First-principles data

MACE-MPA-0+D3(BJ) (machine-learned potential) run on Mg4Pb2Se5S (C2/m) finished: transverse acoustic velocity vT in polycrystalline form = 2.446 km s⁻¹, θD from elastic constants = 287.3 K
DFT-PBEsol run on CaCs2MgSe6Y2 (Amm2, orthorhombic) finished: transverse acoustic velocity vT in polycrystalline form = 1.699 km s⁻¹, θD from elastic constants = 177.2 K
DFT-PBEsol run on Ca2GeMg2Sn (Imma, orthorhombic) finished: transverse acoustic velocity vT in polycrystalline form = 2.929 km s⁻¹, θD from elastic constants = 329.8 K
SevenNet-l3i5 (machine-learned potential) run on Ni3PtAs8 (R-3) finished: transverse acoustic velocity vT in polycrystalline form = 2.254 km s⁻¹, θD from elastic constants = 294.8 K
PET-OMat-S (machine-learned potential) run on AlCs2Te4V (C2, monoclinic) finished: transverse acoustic velocity vT in polycrystalline form = 0.995 km s⁻¹, θD from elastic constants = 94.33 K
DFT (LDA) run on Al4As2InSb3 (I-4m2, tetragonal) finished: transverse acoustic velocity vT in polycrystalline form = 2.624 km s⁻¹, θD from elastic constants = 289.6 K
DFT-PBEsol run on ordered Mg0.8Zn0.2O (C2/m, monoclinic) finished: transverse acoustic velocity vT in polycrystalline form = 5.121 km s⁻¹, θD from elastic constants = 799.2 K
DFT (LDA) run on CdSe3TeZn3 (Pmm2, orthorhombic) finished: transverse acoustic velocity vT in polycrystalline form = 2.104 km s⁻¹, θD from elastic constants = 241.6 K
PET-OMAD-S (machine-learned potential) run on ordered Ba0.75Sr0.25Mg (Im-3m, cubic) finished: transverse acoustic velocity vT in polycrystalline form = 1.738 km s⁻¹, θD from elastic constants = 170.9 K
DFT-PBEsol run on TiAuZnSi (Pmmm) finished: transverse acoustic velocity vT in polycrystalline form = 2.527 km s⁻¹, θD from elastic constants = 342.4 K
MACE-MPA-0 (machine-learned potential) run on VMoNi10 (P-1) finished: transverse acoustic velocity vT in polycrystalline form = 3.194 km s⁻¹, θD from elastic constants = 472.6 K
DFT-PBEsol run on BiGa2S4Sb (P2, monoclinic) finished: transverse acoustic velocity vT in polycrystalline form = 1.861 km s⁻¹, θD from elastic constants = 223.9 K
DFT-PBEsol run on AlInScTi (I4/mmm, tetragonal) finished: transverse acoustic velocity vT in polycrystalline form = 3.311 km s⁻¹, θD from elastic constants = 412.0 K
DFT-PBEsol run on Ge3C (R3m) finished: transverse acoustic velocity vT in polycrystalline form = 2.964 km s⁻¹, θD from elastic constants = 381.2 K
DFT-PBEsol run on NPSr2 (Cm, monoclinic) finished: transverse acoustic velocity vT in polycrystalline form = 2.104 km s⁻¹, θD from elastic constants = 237.6 K
DFT-PBEsol run on FeHf2MnRu4 (I4/mmm, tetragonal) finished: transverse acoustic velocity vT in polycrystalline form = 2.917 km s⁻¹, θD from elastic constants = 395.8 K
PET-OMat-S (machine-learned potential) run on ZrSc2Fe3Pt6 (C2/m) finished: transverse acoustic velocity vT in polycrystalline form = 2.317 km s⁻¹, θD from elastic constants = 308.0 K
DFT (LDA) run on Ge6PbSi (I-4, tetragonal) finished: transverse acoustic velocity vT in polycrystalline form = 2.825 km s⁻¹, θD from elastic constants = 326.3 K
DFT-PBEsol run on LaO8Ta2Y (C2, monoclinic) finished: transverse acoustic velocity vT in polycrystalline form = 2.966 km s⁻¹, θD from elastic constants = 421.8 K
PET-MAD-S 1.6 (machine-learned potential) run on Cu3Hf3In2Mg3Zn (Imm2, orthorhombic) finished: transverse acoustic velocity vT in polycrystalline form = 2.165 km s⁻¹, θD from elastic constants = 276.5 K
MACE-MPA-0 (machine-learned potential) run on BiLaO6Sc2 (Cc, monoclinic) finished: transverse acoustic velocity vT in polycrystalline form = 3.126 km s⁻¹, θD from elastic constants = 427.1 K
vdW-DF run on Mg2Se2SiTe2 (Fmm2, orthorhombic) finished: transverse acoustic velocity vT in polycrystalline form = 1.825 km s⁻¹, θD from elastic constants = 189.7 K
SevenNet-l3i5 (machine-learned potential) run on PdSrZn4 (P-6m2, hexagonal) finished: transverse acoustic velocity vT in polycrystalline form = 1.689 km s⁻¹, θD from elastic constants = 211.9 K
DFT-r2SCAN run on AgCuO2 (Pmmm, orthorhombic) finished: transverse acoustic velocity vT in polycrystalline form = 1.364 km s⁻¹, θD from elastic constants = 198.0 K